Calculations on BiAsF10 in P4/m with SevenNet-0+D3(BJ) (machine-learned potential) (remark: doubtful: the cell and its end members may not have kept one structure) yield a mixing energy relative to BiF5 and AsF5 in the I4/m structure of 34.18 meV per atom.